Calculated properties

* bare Rh(111), surface Rh atom (bonded to 9 Rh, and to W of the adsorbate; 0.1 Å above the adsorbate-free surface's top heavy atom) beside reacted WOCl4 (split into Cl2OW (on Rh) and 2 × Cl (on Rh)), coverage 1.01 per nm²: RPBE ΔSCF on r2SCAN+rVV10 geometries (remark: its lab check passed, but had no case like this; other products may be lower) core-level Rh 3d5/2 binding energy (from the Fermi level, calibrated to one measured line) 307.42 eV, core-level Rh 3d5/2 binding-energy shift (relative to the substrate's own line) 0.20 eV